PBE+D3(BJ) run on WMo3S6Se2 (Pmm2), +3.6% shear strain between [100] and [001] finished: E_strained − E_unstrained = 6.253 meV per atom, shear stress τ = 3.099 GPa
PET-OMat-S (machine-learned potential) run on Co2Pd2SiGe (P3m1), -2.25% uniaxial strain along [0001], other dimensions held (remark: doubtful: it relaxed to a cell whose proportions differ from the given one's by over 8%) finished: E_strained − E_unstrained = 2.214 meV per atom, σ (uniaxial, tension positive) = -2.333 GPa
GFN1-xTB (tight binding) run on Ge9Si (R3m), -1.5% biaxial strain in the (0001) plane finished: E_strained − E_unstrained = 4.919 meV per atom, average in-plane stress (σxx + σyy)/2 (tensile > 0) = -2.233 GPa
PET-OMAD-S (machine-learned potential) run on RbKBrI (P4/mmm), +2.4% biaxial strain in the (001) plane finished: E_strained − E_unstrained = 4.423 meV per atom, average in-plane stress (σxx + σyy)/2 (tensile > 0) = 0.657 GPa
GFN1-xTB (tight binding) run on B2NP (R3m), -2% biaxial strain in the (0001) plane finished: E_strained − E_unstrained = 11.19 meV per atom, average in-plane stress (σxx + σyy)/2 (tensile > 0) = -10.46 GPa
PET-OMat-S (machine-learned potential) run on Hf4Co7Ge6 (Im-3m), +1.5% biaxial strain in the (110) plane, other dimensions held finished: E_strained − E_unstrained = 7.966 meV per atom, average in-plane stress (σxx + σyy)/2 (tensile > 0) = 5.771 GPa
rigid-ion Morse (force field) run on orthorhombic BaTiO3, -1.5% uniaxial strain along [001] (remark: doubtful) finished: E_strained − E_unstrained = 2.166 meV per atom, σ (uniaxial, tension positive) = -3.664 GPa
GFN1-xTB (tight binding) run on β-Ga2O3 (C2/m), +3% uniaxial strain along [010], other dimensions held finished: E_strained − E_unstrained = 6.447 meV per atom, σ (uniaxial, tension positive) = 6.006 GPa
PBE+D3 run on SrSbP (P4/nmm), +0.8% biaxial strain in the (001) plane finished: E_strained − E_unstrained = 1.407 meV per atom, average in-plane stress (σxx + σyy)/2 (tensile > 0) = 0.914 GPa
PET-OMat-S (machine-learned potential) run on TaMnRuAl (F-43m), -0.5% biaxial strain in the (001) plane finished: E_strained − E_unstrained = 0.721 meV per atom, average in-plane stress (σxx + σyy)/2 (tensile > 0) = -1.562 GPa
PET-OMat-S (machine-learned potential) run on In5N2Sb3 (I-4m2), +1.6% biaxial strain in the (001) plane finished: E_strained − E_unstrained = 2.725 meV per atom, average in-plane stress (σxx + σyy)/2 (tensile > 0) = 0.975 GPa
PET-OMat-S (machine-learned potential) run on CrCdSTe (P3m1), +1% uniaxial strain along [1-100], other dimensions held finished: E_strained − E_unstrained = 0.539 meV per atom, σ (uniaxial, tension positive) = 0.754 GPa
EAM (force field) run on Fe (I4/mmm), +2.4% uniaxial strain along [001], other dimensions held (remark: doubtful) finished: E_strained − E_unstrained = 2.734 meV per atom, σ (uniaxial, tension positive) = 2.964 GPa
DFT (PBEsol) run on Sc3Al2N5 (R-3m), +4.5% shear strain between [1-100] and [0001] finished: E_strained − E_unstrained = 9.306 meV per atom, shear stress τ = 6.636 GPa
DFT (PBE) run on Ga2AlPAs2 (Imm2), +2.4% uniaxial strain along [001], other dimensions held finished: E_strained − E_unstrained = 4.128 meV per atom, σ (uniaxial, tension positive) = 2.522 GPa
PET-OMat-S (machine-learned potential) run on KCO2 (Pbam), +3% shear strain between [010] and [001] finished: E_strained − E_unstrained = 0.272 meV per atom, shear stress τ = 0.198 GPa
DFT (PBE) run on GeSi3C3Sn (P3m1), +2.4% biaxial strain in the (11-20) plane, other dimensions held (remark: doubtful) finished: E_strained − E_unstrained = 16.37 meV per atom
DFT (PBE) run on AlN, 2D sheet, -0.8% uniaxial strain along a shortest lattice vector finished: E_strained − E_unstrained = 0.968 meV per atom, 2D uniaxial stress σ (positive in tension) = -0.917 N/m
MACE-MPA-0 (machine-learned potential) run on Ni2GeSi (P21/m), +2.4% biaxial strain in the (001) plane, other dimensions held finished: E_strained − E_unstrained = 15.00 meV per atom, average in-plane stress (σxx + σyy)/2 (tensile > 0) = 7.317 GPa
DFT (PBE) run on rock-salt LiCl (Fm-3m), +1.6% biaxial strain in the (110) plane finished: E_strained − E_unstrained = 1.840 meV per atom, average in-plane stress (σxx + σyy)/2 (tensile > 0) = 1.058 GPa
CHGNet 0.3.0 (machine-learned potential) run on MgZrO3 (Cm), -3.6% biaxial strain in the (001) plane, other dimensions held finished: E_strained − E_unstrained = 31.19 meV per atom, average in-plane stress (σxx + σyy)/2 (tensile > 0) = -11.80 GPa
PET-OMAD-S (machine-learned potential) run on Mg2SnSiN4 (I-4), -2% biaxial strain in the (001) plane finished: E_strained − E_unstrained = 4.565 meV per atom, average in-plane stress (σxx + σyy)/2 (tensile > 0) = -3.183 GPa
PET-OMat-S (machine-learned potential) run on MgCdZn2O4 (Amm2), +1.5% shear strain between [001] and [010] finished: E_strained − E_unstrained = 0.224 meV per atom, shear stress τ = 0.307 GPa
PET-OMat-S (machine-learned potential) run on CdZn4Se5 (I-4m2), +1.6% uniaxial strain along [110] finished: E_strained − E_unstrained = 0.895 meV per atom, σ (uniaxial, tension positive) = 0.716 GPa